With r2SCAN+U, we obtain for Zn2Ni3O8 [C2/m, monoclinic] a one-dimensional r.m.s. amplitude of vibration of zinc atoms at 0 K of 0.041 Å, a one-dimensional r.m.s. amplitude of vibration of nickel atoms at 0 K of 0.033 Å and a one-dimensional r.m.s. amplitude of vibration of oxygen atoms at 0 K of 0.051 Å.

Calculations on CaSnO3 [Cmcm] with r2SCAN yield a one-dimensional r.m.s. amplitude of vibration of calcium atoms at 0 K of 0.047 Å, a one-dimensional r.m.s. amplitude of vibration of tin atoms at 0 K of 0.030 Å and a one-dimensional r.m.s. amplitude of vibration of oxygen atoms at 0 K of 0.053 Å.

With r2SCAN, we obtain for Sr2CaIrO6 [P21/c] a one-dimensional r.m.s. amplitude of vibration of strontium atoms at 0 K of 0.042 Å, a one-dimensional r.m.s. amplitude of vibration of calcium atoms at 0 K of 0.043 Å, a one-dimensional r.m.s. amplitude of vibration of iridium atoms at 0 K of 0.026 Å and a one-dimensional r.m.s. amplitude of vibration of oxygen atoms at 0 K of 0.059 Å.

Calculations on MnCr2Se6 [C2/m, monoclinic] with r2SCAN+rVV10 yield a one-dimensional r.m.s. amplitude of vibration of manganese atoms at 0 K of 0.044 Å, a one-dimensional r.m.s. amplitude of vibration of chromium atoms at 0 K of 0.047 Å and a one-dimensional r.m.s. amplitude of vibration of selenium atoms at 0 K of 0.042 Å.